Relaxed structures from a DFT study of an ordered monolayer of the phosphonic acid C2H7O3P (R-PO(OH)2 → RPO3H* + H*, R = ethyl, H* on a surface anion) on bare Cu2O(111)

They can include metastable forms, forms that only their symmetry keeps from distorting, and reference structures, such as a clean host or a free molecule. Many lattices were held, and may come from another functional. Learned potentials proposed many of the starting structures, and made any amorphous part.

A slab (6 C, 32 Cu, 21 H, 25 O and 3 P atoms), relaxed in rev-vdW-DF2 with the first 24 atoms held:
87
Lattice="0 10.3618 0 -5.9824 0 0 0 0 36" pbc="T T F"
O -2.482 1.739 1
O -5.474 6.92 1
Cu -1.04 2.603 1.627
Cu -4.031 7.784 1.627
Cu -2.604 0.077 1.687
Cu -3.858 2.662 1.716
Cu -5.595 5.258 1.687
Cu -0.867 7.843 1.716
O -5.477 3.472 2.111
O -2.486 8.653 2.111
Cu -2.011 4.684 2.224
Cu -5.002 9.865 2.224
O -0.15 0.395 3.472
O -3.141 5.576 3.472
Cu -5.933 3.676 3.914
Cu -2.941 8.857 3.914
Cu -4.649 1.229 4.211
Cu -1.657 1.218 4.158
Cu -4.649 6.399 4.158
Cu -1.658 6.41 4.211
Cu -3.211 3.872 4.253
Cu -0.219 9.053 4.253
O -3.14 2.11 4.836
O -0.149 7.291 4.836
O -0.236 3.899 5.778
O -3.237 8.963 5.781
Cu -0.249 2.17 6.482
Cu -4.698 9.889 6.508
Cu -1.752 9.868 6.476
Cu -4.717 4.705 6.575
Cu -1.733 4.693 6.578
Cu -3.204 7.254 6.575
Cu -3.289 2.207 6.667
Cu -0.121 7.162 6.67
O -0.249 0.417 7.124
O -3.219 5.533 7.356
O -3.43 2.301 8.502
O -0.103 7.124 8.517
Cu -1.646 8.128 8.697
Cu -3.297 0.498 8.9
Cu -4.585 8.124 8.891
Cu -0.381 0.569 8.964
Cu -1.883 3.094 9.107
Cu -4.951 3.025 9.235
Cu -3.129 5.739 9.221
Cu -0.285 5.457 9.267
O -3.083 9.082 9.44
O -0.443 3.787 10.091
H -2.892 8.971 10.433
O -0.524 0.727 10.806
H -0.656 3.654 11.089
O -3.179 5.933 11.099
O -4.015 0.439 11.387
O -2.067 8.233 11.638
H -0.555 8.543 11.636
O -5.557 8.864 11.642
P -5.476 0.083 11.746
H -3.635 4.54 11.836
P -2.438 6.842 12.127
H -3.372 0.993 12.188
O -3.832 3.696 12.358
O -1.26 3.61 12.544
H -1.105 5.129 12.621
O -1.082 6.16 12.583
O -2.755 1.556 13.095
P -2.576 3.068 13.117
H -4.366 7.596 13.229
C -5.856 0.586 13.427
H -0.966 0.488 13.522
H -5.644 1.669 13.465
C -3.522 6.97 13.561
H -3.942 5.976 13.784
H -4.032 10.237 14.41
H -2.364 8.552 14.524
H -5.423 9.121 14.536
C -5.123 10.18 14.527
C -2.796 7.57 14.771
C -2.685 3.563 14.855
H -2.572 4.657 14.912
H -1.972 6.921 15.108
H -3.707 3.32 15.193
H -0.615 3.123 15.393
H -5.378 0.244 15.512
H -3.492 7.709 15.612
H -1.744 1.776 15.687
C -1.633 2.87 15.729
H -1.733 3.184 16.779

A slab (6 C, 32 Cu, 21 H, 25 O and 3 P atoms), relaxed in rev-vdW-DF2 with the first 24 atoms held:
87
Lattice="0 10.3618 0 -5.9824 0 0 0 0 36" pbc="T T F"
O -2.482 1.739 1
O -5.474 6.92 1
Cu -1.04 2.603 1.627
Cu -4.031 7.784 1.627
Cu -2.604 0.077 1.687
Cu -3.858 2.662 1.716
Cu -5.595 5.258 1.687
Cu -0.867 7.843 1.716
O -5.477 3.472 2.111
O -2.486 8.653 2.111
Cu -2.011 4.684 2.224
Cu -5.002 9.865 2.224
O -0.15 0.395 3.472
O -3.141 5.576 3.472
Cu -5.933 3.676 3.914
Cu -2.941 8.857 3.914
Cu -4.649 1.229 4.211
Cu -1.657 1.218 4.158
Cu -4.649 6.399 4.158
Cu -1.658 6.41 4.211
Cu -3.211 3.872 4.253
Cu -0.219 9.053 4.253
O -3.14 2.11 4.836
O -0.149 7.291 4.836
O -0.239 3.73 5.791
O -3.232 9.112 5.778
Cu -4.745 4.648 6.474
Cu -1.692 4.677 6.496
Cu -3.24 7.374 6.46
Cu -4.721 9.885 6.624
Cu -1.727 9.896 6.603
Cu -3.087 2.011 6.672
Cu -0.2 2.065 6.679
Cu -0.31 7.353 6.661
O -3.238 5.594 7.038
O -0.229 0.335 7.428
O -2.999 1.988 8.507
O -0.507 7.378 8.488
Cu -4.536 2.968 8.838
Cu -0.243 5.581 8.846
Cu -3.231 5.787 8.87
Cu -1.469 2.966 9.011
Cu -4.937 8.153 9.112
Cu -2.052 8.209 9.116
Cu -0.465 0.108 9.277
Cu -3.291 0.317 9.283
O -5.928 3.92 9.675
O -3.533 8.953 10.046
H -5.681 4.1 10.639
O -3.014 6.019 10.692
O -2.652 3.567 10.997
H -3.59 8.806 11.042
O -0.724 10.109 11.128
H -2.829 2.56 11.325
O -2.802 1.207 11.521
H -5.791 2.199 11.722
P -3.243 4.86 11.678
H -0.405 8.706 11.82
O -4.721 4.615 12.035
P -1.51 0.658 12.128
O -0.261 7.844 12.336
C -0.384 1.971 12.635
H -1.189 5.11 12.767
O -3.831 8.547 12.795
H -0.982 2.863 12.858
C -2.226 5.235 13.124
H -4.954 5.654 13.069
H -2.344 6.311 13.323
H -2.636 9.515 13.259
P -5.064 7.878 13.389
O -1.852 10.159 13.409
H -4.729 0.84 13.541
C -5.401 1.676 13.782
O -4.932 6.38 13.82
H -4.778 2.566 13.95
H -2.518 3.32 14.178
C -2.496 4.403 14.381
H -5.943 1.457 14.714
H -3.459 4.678 14.834
H -5.777 9.694 14.751
C -5.549 8.641 14.947
H -1.633 7.941 14.975
H -1.704 4.583 15.125
C -0.75 7.948 15.631
H -4.646 8.612 15.584
H -0.507 6.909 15.892
H -1.02 8.485 16.553

A slab (32 Cu and 16 O atoms), relaxed in rev-vdW-DF2 with the first 24 atoms held:
48
Lattice="0 10.3618 0 -5.9824 0 0 0 0 36" pbc="T T F"
O -2.482 1.739 1
O -5.474 6.92 1
Cu -1.04 2.603 1.627
Cu -4.031 7.784 1.627
Cu -2.604 0.077 1.687
Cu -3.858 2.662 1.716
Cu -5.595 5.258 1.687
Cu -0.867 7.843 1.716
O -5.477 3.472 2.111
O -2.486 8.653 2.111
Cu -2.011 4.684 2.224
Cu -5.002 9.865 2.224
O -0.15 0.395 3.472
O -3.141 5.576 3.472
Cu -5.933 3.676 3.914
Cu -2.941 8.857 3.914
Cu -4.649 1.229 4.211
Cu -1.657 1.218 4.158
Cu -4.649 6.399 4.158
Cu -1.658 6.41 4.211
Cu -3.211 3.872 4.253
Cu -0.219 9.053 4.253
O -3.14 2.11 4.836
O -0.149 7.291 4.836
O -0.332 3.845 5.75
O -3.14 9.028 5.774
Cu -0.204 2.091 6.392
Cu -3.238 7.266 6.397
Cu -4.847 4.722 6.496
Cu -1.829 4.704 6.462
Cu -4.597 9.918 6.512
Cu -1.625 9.876 6.464
Cu -3.335 2.222 6.691
Cu -0.078 7.415 6.696
O -0.134 0.379 7.18
O -3.332 5.551 7.175
O -3.579 2.397 8.548
O -5.929 7.587 8.56
Cu -0.812 1.234 8.743
Cu -2.732 6.418 8.765
Cu -3.216 0.64 9.046
Cu -5.185 3.219 9.023
Cu -0.314 5.825 9.04
Cu -4.324 8.4 9.049
Cu -2.042 3.312 9.084
Cu -1.486 8.498 9.098
O -0.584 4.171 9.746
O -2.943 9.355 9.768
